Computed values

- rock-salt titanium carbide (Fm-3m, No. 225), uniaxial [001] strain of -2%: DFT-PBE calculated band gap 0.00 eV